{"compound": "amorphous Al2O3 with 7.2 OH/nm²", "system": "reaction Si(nBu)(OH)3 → C4H11O3Si* + H* (by O-H scission; Si(nBu)(OH)3 = butyltrihydroxysilane), 1.11 nm² cell", "method": "r2SCAN+rVV10", "remark": "crowded by its periodic images; one patch of a glass that a learned potential made; the slab has a lower form", "Bader charge of the reacting Al atom at the transition state [e]": 2.60, "Bader charge of the reacting H atom at the transition state [e]": 0.64}